A neutral O vacancy (site 4 of 6) in GaAlO3 (P1) (30-atom cell, from the pure elements) was studied in SevenNet-l3i5 (machine-learned potential), where its formation energy E_f equals 6.7 eV.
Within DFT (PBE), the orthorhombic TiPdSi2 (010) surface (Pmc2_1, #26) (4.8 Å thick film) is found to have a mean nearest-neighbour distance of 2.444 Å, a distance between the top and bottom atomic planes of the slab of 3.966 Å and a minimum interatomic distance of 2.390 Å.
the wurtzite InAs (10-10) surface (11.3 Å thick film) was studied in DFT (PBE), where its mean nearest-neighbour distance equals 2.645 Å, its distance between the top and bottom atomic planes of the slab equals 9.447 Å and its minimum interatomic distance equals 2.588 Å.
Within DFT (PBEsol), the point defect V_Hf^× in trigonal Ti2HfCN2 (P-3m1, #164) (24-atom simulation cell) is found to have a mean density of states in a window of roughly ±0.4 eV centred on EF of 0.218 states/eV per atom.